| Compound | Space group | Functional | Result | expt. |
|---|---|---|---|---|
| WCrP₂ | P6₃/mmc | PBEsol | crystal density 9.40 g/cm^3; D(E_F) 0.56 per eV per atom | - |
| Sc2B2C | R-3m | r²SCAN+rVV10 | crystal density 3.66 g/cm^3; decomposition energy ΔE_d (compound minus competing phases) 111 meV per atom; cohesive energy of the solid 6.45 eV per atom; D(E_F) 0.21 per eV per atom | - |
| NiSnS₂Br₂ | R-3m | r²SCAN+rVV10 | crystal density 4.77 g/cm^3; decomposition energy ΔE_d (compound minus competing phases) 39 meV per atom; cohesive energy of the solid 3.52 eV per atom | - |
| rock-salt CaSe | - | r²SCAN | crystal density 3.79 g/cm^3; decomposition energy ΔE_d (compound minus competing phases) -388 meV per atom; cohesive energy of the solid 4.64 eV per atom | density 3.82 g/cm³, cohesive energy 185 kcal/mol, or 4.01 eV per atom |